crystal  symmetry  system  functional  remark  result
AgCaAsS4  I-4, No. 82  -  DFT-r2SCAN  -  average electron effective mass 0.37 m0
CuHg2GaTe3S  Cm, No. 8  +2.4% biaxial strain in the (001) plane  DFT-HSE06  -  calculated bandgap 0.70 eV
NaLaScNbO6  R3  -  GW (G0W0 from HSE06)  -  calculated bandgap 6.26 eV
RbRhS2  R3m, No. 160  -  DFT-PBEsol  -  average electron effective mass 0.42 m0
Mg3Hg3Se2S4  Cm  -  DFT-HSE06  -  formation enthalpy -0.87 eV per atom
NaCa2AsO  P4/mmm, No. 123  -  PET-OMAD-S+D3(BJ) (machine-learned potential)  -  shear modulus (VRH average) 53.18 GPa; polycrystalline Young's modulus (Hill) 125.9 GPa; elastic constant C11 150.3 GPa; elastic constant C12 36.37 GPa; elastic constant C13 20.79 GPa; elastic constant C33 142.9 GPa
Ta5Rh  P4/mmm, No. 123  +2% biaxial strain in the (001) plane, other dimensions held  SCAN+rVV10  -  N(E) within ~0.2 eV of EF 0.777 states/eV per atom; E_strained − E_unstrained 19.44 meV per atom; mean in-plane stress σ∥ (positive = tensile) 9.243 GPa
Sc3PdGa2  P4/mmm  -  PBEsol+DMFT  -  maximum dynamically screened moment of a d shell in the paramagnetic state 0.024 μ_B; largest unscreened (instantaneous) d-shell local moment 0.772 μ_B; m*/m_band 1.004
Ag3VS2Se2  Cmm2, No. 35  on the lattice of Na3VS2Se2  DFT-PBEsol  doubtful  mean high-frequency relative permittivity 4.232; n∞ (orientational average) 2.057
NbZr2TiN2  Amm2, No. 38  -  DFT-PBEsol  -  N(E) within ~0.2 eV of EF 0.462 states/eV per atom; isotropically averaged Drude plasma energy 3.671 eV; orientation-averaged ρλ product 15.24 10⁻¹⁶ Ω m²
ordered Al0.5Ga0.5N  R3m, No. 160  -0.8% biaxial strain in the (0001) plane  vdW-DF-C09  -  E_strained − E_unstrained 2.055 meV per atom; mean in-plane stress σ∥ (positive = tensile) -3.765 GPa
La2AgAl7  P-4m2, No. 115  -  DFT-r2SCAN  -  intrinsic resistivity at 300 K 50.9 μΩ·cm